Calculated properties

Ru(0001), with a quarter layer of O in hcp hollows (2×2), band of the antisymmetric C-H stretch of CH3 bonded to Si (6 modes per cell) at the reacting site after the step SiMe3(NMe2) → SiMe3* + NMe2*, cell covering 1.0 square nanometres
functional: rev-vdW-DF2
remark: such values missed their lab check in r2SCAN+rVV10; the product may have lower forms
intensity-weighted ⟨ν̃_harm⟩: 3009 cm^-1

zinc-blende GaAs (F-43m), N on As's site next to Se on As's site, charge +1, Cs symmetry, local vibrational mode: the highest of 3
functional: HSE06 at r²SCAN's lattice
harmonic wavenumber for a supercell of 64 lattice sites with single-k-point sampling: 479 cm^-1

otherwise H-terminated Si(110), gain peak (mostly the umbrella of CH3 bonded to Ga) in the infrared difference spectrum (after less before, reacting groups only, field normal to the surface, 20 cm-1 line width) of the step Ga(CH3)3(g) → Ga(CH3)2* + CH3* (at two bonded surface atoms (bare Si and bare Si)), cell covering 1.3 square nanometres
functional: r²SCAN+rVV10
remark: the product may have lower forms
harmonic wavenumber: 1200 cm^-1

m-ZrO2(-111) surface without adsorbates, band of the rock of CH3 bonded to Si (mixed with the antisymmetric Si-C stretch of CH3 bonded to Si; the lower in wavenumber of 2 such; 2 modes per cell) at the reacting site after the step SiMe3(NMe2) → SiMe3* + NMe2*, cell covering 1.3 square nanometres
functional: rev-vdW-DF2
remark: such values missed their lab check in r2SCAN+rVV10; the product may have lower forms
intensity-weighted ⟨ν̃_harm⟩: 739 cm^-1

β-Si3N4(0001) functionalized with NH2 at 6.0/nm² and NH at 6.0/nm², band of the antisymmetric deformation of CH3 bonded to N (mixed with the antisymmetric deformation of CH3 bonded to C; 4 modes per cell) at the reacting site after the step N-H* + Mo(NtBu)2(NMe2)2 → N-Mo(NtBu)2(NMe2)* + HNMe2, cell covering 1.5 square nanometres
functional: rev-vdW-DF2
remark: such values missed their lab check in r2SCAN+rVV10; the product may have lower forms
intensity-weighted ⟨ν̃_harm⟩: 1425 cm^-1

α-cristobalite SiO2(101) with 4.9 single silanols per nm², band of the antisymmetric deformation of CH3 bonded to Si (6 modes per cell) at the reacting site before the step O-SiMe3* + AlCl3 → O-AlCl2* + SiMe3Cl (earlier: SiMe3(NMe2) binds at O-H and loses NMe2 as HNMe2), 1.6 nm² cell
functional: PBEsol
remark: such values missed their lab check in r2SCAN+rVV10
intensity-weighted ⟨ν̃_harm⟩: 1389 cm^-1

monoclinic HfO2(001) after amination, bearing bridging NH2 at 3.8 nm⁻² and bridging OH at 3.8 nm⁻², band of the antisymmetric deformation of CH3 bonded to Si (6 modes per cell) at the reacting site after the step N-H* + SiMe3(NMe2) → N-SiMe3* + HNMe2, cell covering 1.1 square nanometres
functional: PBEsol
remark: such values missed their lab check in r2SCAN+rVV10; the product may have lower forms
intensity-weighted ⟨ν̃_harm⟩: 1395 cm^-1

GaN (gallium(III) nitride), substitutional phosphorus on the nitrogen site paired with substitutional phosphorus on the nitrogen site, charge 0, Cs symmetry, local vibrational mode: the highest of 4, mainly a stretch of Ga-P, in a phonon gap
functional: HSE06 at r²SCAN's lattice
remark: its lab check passed, but had no case like this
harmonic wavenumber: 493 cm^-1

AlN (aluminium nitride), substitutional germanium on the aluminum site paired with substitutional boron on the aluminum site, charge +1, Cs symmetry, local vibrational mode: the highest of 2, mostly of atoms other than the defect's B, in a phonon gap
functional: PBEsol at r²SCAN's lattice
remark: its lab check passed, but had no case like this
harmonic wavenumber: 602 cm^-1

2H-tungsten(IV) selenide, substitutional phosphorus on the selenium site paired with substitutional molybdenum on the tungsten site, 2H polytype, at the measured lattice, charge -1, Cs symmetry, local vibrational mode: the 3rd highest of 4
functional: r2SCAN
harmonic wavenumber: 343 cm^-1

clean Ir(111), band of the bend of IrH bonded to 9 Ir (the higher in wavenumber of 2 such; one mode per cell) at the reacting site before the step Me* + H* → CH4 (earlier: CH4 dissociates at a bond to H), cell covering 1.0 square nanometres
functional: rev-vdW-DF2
remark: such values missed their lab check in r2SCAN+rVV10
harmonic wavenumber: 446 cm^-1

Si0.5Ge0.5(100) bearing OH at the Si end and H at the Ge end of each dimer, zigzagging along the dimer row, band of the Si-O stretch of OH bonded to Si (mixed with the bend of OH bonded to Si; motion of the slab's own bonds; the higher in wavenumber of 2 such; 2 modes per cell) at the reacting site before the step O-H* + MoO2Cl2 → O-MoO2Cl* + HCl, cell covering 1.2 square nanometres
functional: PBEsol
remark: one random arrangement of the alloy
intensity-weighted ⟨ν̃_harm⟩: 856 cm^-1

otherwise H-terminated Ge(110), band of the Ge-H stretch of GeH bonded to three Ge (one mode per cell) beside the reacting site before the step PH3(g) → PH2* + H* (at two bonded surface atoms (bare Ge and bare Ge)), cell covering 1.4 square nanometres
functional: r²SCAN+rVV10
harmonic wavenumber: 2020 cm^-1
anharmonic vibrational frequency in the Morse approximation: 1939 cm^-1
ν̃_harm with H replaced by ²H: 1438 cm^-1

C-type yttrium(III) oxide, vacant yttrium site paired with substitutional nitrogen on the oxygen site, charge -3, C1 symmetry, local vibrational mode: the only one found about its light atoms
functional: RPBE at r²SCAN's lattice
remark: its lab check passed, but had no case like this; may lie within the host's longitudinal optical band
harmonic wavenumber: 617 cm^-1

anatase titania (I41/amd), substitutional nitrogen on the oxygen site paired with substitutional nitrogen on the oxygen site, charge +4, C2 symmetry, local vibrational mode: the only one, mainly a stretch of N-N
functional: r2SCAN
remark: its lab check passed, but had no case like this
harmonic wavenumber: 2340 cm^-1
harmonic LVM frequency (defect nitrogen pair as ¹⁵N¹⁵N instead of ¹⁴N¹⁴N): 2260 cm^-1

4H-SiC (P63mc), C on Si's site next to vanadium (V, which isn't a vacancy) on Si's site, 4H polytype, charge 0, C1 symmetry, local vibrational mode: the 2nd highest of 6, in a phonon gap
functional: HSE06 at r²SCAN's lattice
remark: its lab check passed, but had no case like this
harmonic wavenumber for a supercell of 96 lattice sites with single-k-point sampling: 711 cm^-1